First-principles data

We ran PBE on a neutral Li interstitial in rhombohedral FeF3 (space group R-3c) (under +1.5% of biaxial strain in the (0001) plane, 32-atom cell) and found that its largest atomic shift in the host crystal is 0.340 Å.

We ran PBE on a neutral Ga interstitial in wurtzite GaN (space group P63mc) (36-atom cell) and found that its largest atomic shift in the host crystal is 0.859 Å.

When neutral Scᵢ in NaBa₆Sc (space group P-6m2, No. 187) (24-site supercell) is calculated with PBE, the largest atomic shift in the host crystal is 0.962 Å.

When neutral Mgᵢ in MgAl₂S₂Se₂ (space group I4₁md, No. 109) (28-site supercell) is calculated with PBEsol, the largest atomic shift in the host crystal is 1.735 Å.

When a neutral La interstitial in Ce2LaO3 (space group P-3m1) (24-atom cell) is calculated with PBEsol, the largest atomic shift in the host crystal is 1.983 Å.

When a neutral Sn interstitial in vacancy-ordered double perovskite Cs2SnCl6 (space group Fm-3m) (36-atom cell) is calculated with PBE, the largest atomic shift in the host crystal is 0.189 Å.

When a neutral H interstitial in Al3As3N8 (space group Pm) (28-atom cell) is calculated with PBE, the largest atomic shift in the host crystal is 0.196 Å.

We ran PBE on neutral Oᵢ in ordered Sb₂Se₁.₅Te₁.₅ (space group P1, No. 1) (30-site supercell) and found that its largest atomic shift in the host crystal is 0.637 Å.